When the Sc3InN4 (010) surface [C2/m, no. 12] (4.9 Å thick) is calculated with GGA-PBE, the surface energy is 2.52 J m-2. We ran PBE+D3(BJ) on an atomically thin sheet of arsenolamprite (As) (number of layers: 3) and found that its avg. NN distance rNN is 2.482 Å, its thickness between the outermost atoms is 13.24 Å and its mean spacing of neighbouring layers is 5.406 Å. When Ga substituting for Ge in GeSb2Te4 [R-3m] (1 in 4) is calculated with GGA-PBEsol, the N(E) within ~0.4 eV of EF is 0.442 states/eV per atom. We ran LDA on MgCd2Hg2S2Te3 [Cm, no. 8] and found that its average nearest-neighbor distance around Cd (CN = 4) is 2.718 Å and its average nearest-neighbor distance around Mg (CN = 4) is 2.548 Å. When a sheet of TiSSe [P3m1] (5 layers) is calculated with GGA-PBEsol (remark: doubtful), the work function is 5.49 eV. When the (010) surface of Cu2Al5 [P-1] (11.3 Å film) is calculated with PBE+D3(BJ), the N(E) within ~0.2 eV of EF is 0.351 states/eV per atom. When the TiWO5 (100) surface [Pmn21, no. 31] (5.7 Å thick) is calculated with GGA-PBE, the avg. NN distance rNN is 1.782 Å, the separation of the film's two opposite outermost atomic planes is 5.826 Å and the smallest interatomic separation is 1.696 Å. When the BeCo (110) surface [Pm-3m, no. 221] (5.5 Å thick) is calculated with GGA-PBEsol, the N(E) within ~0.2 eV of EF is 1.121 states/eV per atom, the spin polarization ratio near the Fermi energy is -59.26 % and the highest spin magnetic moment among all atomic sites is 0.891 μB. When a neutral missing Si atom (V_{Si}) (site 3 of 3) in Pd2Ni2GeSi3 [Pm, no. 6] (32-atom cell, μi = μi(pure element)) is calculated with PET-OMAD-S (machine-learned potential), the formation energy E_f is 1.46 eV. When the (100) surface of MnSeO3 [Pnma] (6.0 Å film) is calculated with HSE (remark: not the ground state), the electron affinity (EA) is 3.11 eV. We ran LDA on Sr2CoH6 [Fm-3m, no. 225] (remark: doubtful: it includes the strain energy of another functional's geometry) and found that its formation enthalpy is -0.78 eV atom⁻¹. We ran r²SCAN on the (100) surface of Mo2AsP [Pmn21] (9.8 Å film) and found that its work function is 4.39 eV. When a Ga dopant on a Si site (Ga_{Si}) (site 2 of 2) in ScSi2NbO8 [I-4m2, no. 119] (site fraction 1/6) is calculated with GGA-PBE (remark: doubtful: the moment doesn't fit the electron count, so bands are partly filled on this k-mesh), the M_tot per cell is 0.614 μB and the highest spin magnetic moment among all atomic sites is 0.041 μB. We ran r²SCAN on the MoP2 (100) surface [C2/m, no. 12] (11.1 Å thick) and found that its N(E) within ~0.2 eV of EF is 0.329 states/eV per atom. We ran revPBE on the HfZrN2 (11-20) surface [P-6m2, no. 187] (7.9 Å thick) (remark: doubtful: it includes the strain energy of another functional's geometry) and found that its surface energy is 2.51 J m-2. We ran GGA-PBE on an As dopant on a Si site (As_{Si}) (next to 1 Mo, 5 Si and 4 W) in W2MoSi6 [Fmmm, no. 69] (site fraction 1/18) and found that its N(E) within ~0.4 eV of EF is 0.166 states/eV per atom.